compound; case; functional; remark; result
amorphous 1:3:2 indium-gallium-zinc oxide; O atom (neighbours Ga at 1.85 Å (which has 4 O), Ga at 1.87 Å (4 O), In at 2.13 Å (5 O)), sample 7, generated by quenching, no defect introduced, smeared by 1 eV, energy axis anchored to the peak position measured for ZnO; LAK with a full core hole on r2SCAN geometries; "such values missed their lab check; a learned potential made the glass"; location of the 5th of 5 maxima in the O K-edge absorption cross-section 542.7 eV
In-Ga-O in the amorphous phase (In:Ga at. ratio 1:5); "O atom (neighbours Ga at 1.83 Å (which has 4 O), Ga at 1.95 Å (5 O), In at 2.07 Å (4 O); 2.74 Å from the defect) at an O vacancy (charge +2; the missing O was bonded to 1 In and 2 Ga; nearest metals Ga at 2.2 Å, Ga at 2.4 Å, Ga at 2.8 Å, Ga at 2.8 Å and In at 2.9 Å), 1 eV broadening, energies calibrated against the measured ZnO peak"; r2SCAN with a full core hole; "such values missed their lab check; a learned potential made the glass"; location of the 5th of 5 maxima in the O K-edge absorption cross-section 546.4 eV
amorphous In-Ga-Zn oxide (In:Ga:Zn = 4:2:3); O atom (neighbours In at 2.06 Å (which has 5 O), In at 2.15 Å (6 O), In at 2.25 Å (5 O)), defect-free, quenched sample 6, 1 eV broadening, energy scale calibrated to ZnO's measured peak; r2SCAN with a full core hole; "such values missed their lab check; a learned potential made the glass"; location of the 5th of 5 maxima in the O K-edge absorption cross-section 547.3 eV
amorphous In-Ga oxide (In:Ga = 1:1); O atom (neighbours Ga at 1.83 Å (which has 4 O), Ga at 2.01 Å (6 O), In at 2.11 Å (5 O)), defect-free, quenched sample 5, 1 eV broadening, energy scale calibrated to ZnO's measured peak; r2SCAN with a full core hole; "such values missed their lab check; a learned potential made the glass"; location of the 5th of 5 maxima in the O K-edge absorption cross-section 542.5 eV
amorphous In-Ga-Zn oxide (In:Ga:Zn = 1:4:1); O atom (neighbours Ga at 1.93 Å (which has 5 O), In at 2.11 Å (6 O), In at 2.27 Å (6 O)), defect-free, quenched sample 2, 1 eV broadening, energy scale calibrated to ZnO's measured peak; LAK with a full core hole on r2SCAN geometries; "such values missed their lab check; a learned potential made the glass"; location of the 5th of 5 maxima in the O K-edge absorption cross-section 545.0 eV
In-Zn-O in the amorphous phase (In:Zn at. ratio 1:1); O atom (neighbours Zn at 1.87 Å (which has 4 O), Zn at 1.95 Å (4 O), In at 2.03 Å (5 O)), sample 5, generated by quenching, no defect introduced, smeared by 1 eV, energy axis anchored to the peak position measured for ZnO; r2SCAN with half a core hole; "such values missed their lab check; a learned potential made the glass"; location of the 5th of 5 maxima in the O K-edge absorption cross-section 544.6 eV
amorphous 2:2:1 indium-gallium-zinc oxide; O atom (neighbours Zn at 1.94 Å (which has 4 O), Zn at 1.97 Å (5 O), In at 2.04 Å (6 O)), sample 8, generated by quenching, no defect introduced, smeared by 1 eV, energy axis anchored to the peak position measured for ZnO; r2SCAN with a full core hole; "such values missed their lab check; a learned potential made the glass"; "location of the 5th of 6 maxima in the O K-edge absorption cross-section 543.3 eV; location of the 6th of 6 maxima in the O K-edge absorption cross-section 546.5 eV"
amorphous Ga-Zn oxide (Ga:Zn = 1:5); "O atom (neighbours Zn at 1.93 Å (which has 4 O), Zn at 1.95 Å (3 O), Ga at 1.96 Å (4 O), Zn at 1.97 Å (4 O); 2.86 Å from the defect) at an O vacancy (charge +2; the missing O was bonded to 4 Zn; nearest metals Zn at 2.4 Å, Zn at 2.5 Å, Zn at 2.5 Å, Zn at 2.7 Å and Zn at 3.6 Å), 1 eV broadening, energy scale calibrated to ZnO's measured peak"; LAK with a full core hole on r2SCAN geometries; "such values missed their lab check; a learned potential made the glass"; location of the 5th of 5 maxima in the O K-edge absorption cross-section 546.7 eV